Simulation summary

GaZnAgTe3 (010) surface (space group Cm, monoclinic), film 8.7 angstroms in thickness / AM05 / ionisation energy 5.0 eV
ZnHgSSe (11-20) surface (space group R3m, rhombohedral), film 4.0 angstroms in thickness / DFT-PBEsol / ionisation energy 5.8 eV
In2Sb4Te9 (space group Cm), sheet, 2 layers / r2SCAN+D3(BJ) (remark: doubtful) / ionisation energy 5.2 eV
Ga2In4Te3Se3 (space group Cm, monoclinic), 2D form, 2-layer slab / r2SCAN+rVV10 (remark: doubtful) / ionisation energy 5.2 eV
Zr2Hf3S4Se6, 2D form / r2SCAN+rVV10 / ionisation energy 6.2 eV
Pb2SrTe3 (10-10) surface (space group P-3m1, trigonal), film 11.9 angstroms in thickness / DFT-PBEsol / ionisation energy 4.7 eV
CuSrSeF (100) surface (space group P4/nmm, tetragonal), film 8.0 angstroms in thickness / DFT-HSE06 / ionisation energy 4.5 eV
Al3PAsSb (space group C2221), (110) surface, 11.0 Å film / HSEsol / ionisation energy 4.5 eV
RbBS2 (11-20) surface (space group R-3c, rhombohedral), film 7.9 angstroms in thickness / DFT-r2SCAN / ionisation energy 4.2 eV
MgBi2O6 (space group P42/mnm), (001) surface, 9.8 Å film / DFT-HSE06 / ionisation energy 8.0 eV
Hf2S3Se, sheet / DFT-PBEsol / ionisation energy 6.0 eV
HgZn4S2Te3 (space group Cm), (010) surface, 4.1 Å film / DFT-HSE06 / ionisation energy 6.1 eV
RuSbAs (010) surface (space group P2_1/c, monoclinic), film 12.8 angstroms in thickness / DFT-HSE06 / ionisation energy 5.2 eV
GaS2 (space group P-1), sheet, 2 layers / MGGAC / ionisation energy 5.6 eV
ZnSr2PAs (110) surface (space group Cmc2_1, orthorhombic), film 8.2 angstroms in thickness / optB88-vdW / ionisation energy 3.2 eV
Tl4ZrTe4 (space group C2/m), (110) surface, 4.0 Å film / DFT-PBEsol / ionisation energy 4.5 eV
InAg2BS4 (100) surface (space group I-4, tetragonal), film 13.9 angstroms in thickness / HISS / ionisation energy 6.1 eV
In3Al2Sb5 (space group R3m), (11-20) surface, 6.8 Å film / DFT-HSE06 / ionisation energy 5.1 eV
germanium phosphide (GeP), As incorporated on the P sublattice in a sheet, 1/18 substitution / TASK (remark: doubtful) / ionisation energy 5.8 eV
magnesium iodide (MgI2) (space group P3m1, trigonal), 2D form, 2-layer slab / r2SCAN+D3(BJ) / ionisation energy 6.7 eV
RbBrF2 (11-20) surface (space group R-3m, rhombohedral), film 6.8 angstroms in thickness / r2SCAN+D3(BJ) / ionisation energy 6.2 eV
Sb2SeTe2 (space group P-1, triclinic), 2D form, 1 monolayer / rev-vdW-DF2 / ionisation energy 5.3 eV
Ga2AsSb (space group I-42d), (110) surface, 8.4 Å film / DFT-HSE06 / ionisation energy 5.1 eV
Zr3S2Se4, neutral Zr monovacancy (next to 4 S and 2 Se) in a sheet, supercell size: 27 atoms / DFT-HSE06 (remark: doubtful) / ionisation energy 6.8 eV
Pb3SeTe2 (space group Immm), (001) surface, 20.1 Å film / DFT-HSE06 / ionisation energy 4.9 eV
MgBaH4 (110) surface (space group Cmcm, orthorhombic), film 7.9 angstroms in thickness / DFT-HSE06 / ionisation energy 4.0 eV
YLuO3 (space group R-3), (10-11) surface, 9.3 Å film / HSEsol / ionisation energy 5.7 eV
Zn2Cd2S3Se (11-20) surface (space group R3m, rhombohedral), film 8.0 angstroms in thickness / DFT (LDA) / ionisation energy 6.0 eV
LaRbS2 (11-20) surface (space group R-3m, rhombohedral), film 8.5 angstroms in thickness / DFT-PBEsol / ionisation energy 4.4 eV
AlGaP2 (001) surface (space group P2/m, monoclinic), film 19.4 angstroms in thickness / HISS / ionisation energy 5.3 eV
TlNa4I5 (010) surface (space group Immm, orthorhombic), film 6.6 angstroms in thickness / DFT-r2SCAN / ionisation energy 6.0 eV
Hf2SSe3, sheet / DFT-HSE06 / ionisation energy 6.3 eV